Simulation summary

Compound & Symmetry & System & Functional & Result & experimental value \\
\hline
alpha-quartz germanium(IV) oxide & P3$_{2}$21 & - & PW91 & calculated band gap E$_{g}$ 3.2 eV & band gap = 6.6 eV (hexagonal, quartz type) \\
HgZn7S6Se2 & Cm & neutral Zn vacancy (site 5 of 7), 32-atom cell & DFT-PBE & mean outward relaxation of the nearest neighbours around the defect -0.068 Å; largest displacement of a host atom 0.174 Å & - \\
PtSSe & P-3m1 & neutral H$_{\mathrm{i}}$ defect, 24-atom cell, from the pure elements & PBE+D3(BJ) & energy of formation 0.7 eV & - \\
MgLuYAl & F-43m & (110) face, 5.1 Å film & DFT-PBEsol & average DOS within approximately ±0.2 eV of the Fermi level 1.416 states/eV per atom & - \\